Calculations on CaAgTeF [P4/nmm] (+1% uniaxial strain along [001]) with DFT-PBEsol yield a volume of 20.1 Å³/atom.
With DFT-PBEsol, we obtain for ScIn2SiS2 [C2/c] (at 1 GPa) a density of states within about 0.4 eV of the Fermi level of 0.284 states/eV per atom.
Calculations on PdNi2Cu2In [P3m1] with r2SCAN-L yield a calculated band gap of 0.00 eV.
Experiment gives Si (Fd-3m) a refractive index of 3.42 (at 4000 nm). Calculations on simple hexagonal Si [P6/mmm] (initial space group Cmcm) with DFT (LDA) (remark: doubtful: differences from other cells or methods may come from unequal k-meshes, smearings or other settings) yield a reflectance at 589 nm of 72.93 %, a refractive index at 589 nm of 4.927 and an extinction coefficient at 589 nm of 6.139.
With DFT-HSE06, we obtain for ordered LaCd0.5Zn0.5BiO [P-4m2] a formation energy of -1.78 eV/atom.
Calculations on Ag4InSn2Sb [I4/mmm] with DFT-PBEsol yield a lowest optical phonon at the zone centre (negative if imaginary) of -42.68 cm⁻¹.
With r2SCAN+rVV10, we obtain for AuCl3 [P21/c] (under biaxial strain of +2% in the (001) plane) a calculated band gap of 1.40 eV.
Calculations on Fe2P2O7 [P21/c] with DFT-r2SCAN yield a net magnetic moment of 0.73 μB/atom.
With SevenNet-l3i5 (machine-learned potential), we obtain for Ni7SnAl4 [P-3m1] (remark: without LO-TO splitting) a highest zone-center phonon frequency of 368 cm-1.
Calculations on Nb4CrFeB4 [P4/m] with DFT-HSE06 (remark: doubtful: it includes the strain energy of another functional's geometry) yield a formation energy of -0.64 eV/atom.
With HISS, we obtain for CoCu3 [Cmcm] (up-up-down-down spin configuration) a density of states within about 0.4 eV of the Fermi level of 0.265 states/eV per atom and a largest spin moment on one atom of 1.924 μB.
Calculations on ZrVPt2Se8 [P2/m] with r2SCAN+rVV10 yield a formation energy of -0.73 eV/atom.
Calculations on ordered Pt3In0.5Al0.5 [P4/mmm] with WC yield a density of states within about 0.2 eV of the Fermi level of 0.721 states/eV per atom.
Calculations on FePt2Zn [P4/mmm] (under biaxial strain of +1.2% in the (001) plane) with SOGGA yield a net magnetic moment of 0.87 μB/atom.
Calculations on Ta2MoOs [Fm-3m] with DFT-HSE06 yield a density of states within about 0.2 eV of the Fermi level of 0.165 states/eV per atom and a mean Fermi velocity of 4.569 10⁵ m/s.
Calculations on MgAu2Ga [P63/mmc] (under biaxial strain of +0.5% in the (11-20) plane) with r2SCAN+rVV10 yield a density of states within about 0.2 eV of the Fermi level of 0.206 states/eV per atom.